{"formula": "low-density amorphous InGaZnO4 (5.53 g/cm³)", "case": "O atom (bonded to 2 Ga and 1 Zn; 3.50 Å from the defect) at an O vacancy holding two H (charge 0; as two H on metals; the missing O was bonded to 3 In and 1 Ga; nearest metals Ga at 1.9 Å, In at 2.3 Å, In at 2.4 Å, In at 2.8 Å and In at 3.6 Å)", "xc": "r²SCAN", "remark": "such values missed their lab check; a learned potential made the glass; includes a lasting rearrangement of the glass", "C_Q (e²qQ/h) of ¹⁷O [MHz]": 4.87, "quadrupolar asymmetry parameter ηQ": 0.44}
{"formula": "α-quartz silica", "sg": "P3221, #154", "case": "As at the O position, most stable configuration of each charge state", "xc": "DD-r2SCAN", "remark": "not checked against measurements", "trap level Et − Ev (0/-1) [eV]": 6.97, "∂(ε(0/-1) − E_VBM)/∂P [meV/GPa]": 39, "pressure coefficient of the depth of the (0/-1) charge transition level below the conduction band edge [meV/GPa]": 90}
{"formula": "F adatom on clean ZrN(100)", "case": "0.73/nm² coverage", "xc": "rev-vdW-DF2", "remark": "the same calculation in r2SCAN+rVV10 missed its lab check", "adsorption energy (negative if bound) [eV]": -6.13, "ΔE_ads relative to ½ F2(g) [eV]": -4.95}
{"formula": "Si(110) with adsorbed H covering the rest of the surface", "case": "band of the symmetric Si-Cl stretch of Cl bonded to Si (mixed with the Si-Si stretch of SiH bonded to two Cl and Si; one mode per cell) at the reacting site after the step SiHCl3(g) → SiHCl2* + Cl* (at two bonded surface atoms (bare Si and bare Si)), lateral cell size 1.3 nm²", "xc": "GGA-PBEsol", "remark": "the product may have lower forms", "mean bond length ⟨r⟩ of the stretching bonds [Å]": 2.061}